Simulation summary

Mn5Si3-type Y5Si3, Co atom occupying a Si lattice site (Co_Si), 1 of 12 replaced by OFR2 (remark: doubtful: it includes the strain energy of another functional's geometry) -> substitution energy 2.39 eV
V2FePt3 (Cmmm) by PBEsol+DMFT (remark: not the ground state) -> calculated electronic band gap 0.00 eV
PdNi5PtGe4 (P3m1) by r2SCAN+SOC -> electronic DOS in a window of about ±0.4 eV centered on the Fermi energy 0.529 states/eV per atom
SmPt2Ge2 (P4/nmm) by HSE06 -> calculated electronic band gap 0.00 eV
Fr2As3 (Fmmm) by PBEsol -> volume 40.4 Å³/atom
GdPtSi, thin film exposing the (110) face, approx. thickness 7 Å, Ni instead of the outermost Pt by HSEsol -> work function φ 3.75 eV
L21 FeCo2Ga, Zn atom occupying a Co lattice site (Zn_Co), 6.25% Zn substitution by PBEsol+DMFT -> largest persistent d-electron local moment in the paramagnet 2.554 Bohr magnetons, largest instantaneous d-shell magnetic moment 2.764 Bohr magnetons
Mg2AgAlS4 (I-42m) by PBEsol -> θD^el 306.9 K
TlKS (Pnma) by SevenNet-l3i5 (machine-learned potential) -> volume 32.4 Å³/atom
Pd2AuZn3 (P4/mmm), neutral antisite Pd on the Au sublattice (Pd_Au), 24-atom host supercell by HISS -> electronic DOS in a window of about ±0.4 eV centered on the Fermi energy 0.237 states/eV per atom
Ca2Zn3Al (P63/mmc), Au atom occupying a Zn lattice site (Au_Zn), 1 of 18 replaced by rev-vdW-DF2 (remark: doubtful: it includes the strain energy of another functional's geometry) -> substitution energy -1.01 eV
CoPTe (Pmn21) by LDA -> electronic DOS in a window of about ±0.2 eV centered on the Fermi energy 0.219 states/eV per atom